Calculated properties

[r²SCAN+rVV10] Cu(111) on SrF2(111) (fluorite structure) (remark: this method failed a lab check: a work of adhesion's change between two substrates): W_sep = 0.46 J/m², effective work of adhesion min(W_sep, 2γ_metal) = 0.46 J/m², wetting angle θ = 139 degrees
[r²SCAN+rVV10] Pm-3m CoAl(110) on P-6m2 ZrTe(10-10): W_sep = 1.39 J/m², shortest nearest-neighbour distance across the interface = 2.46 angstrom, contact potential difference (CPD) = 0.41 eV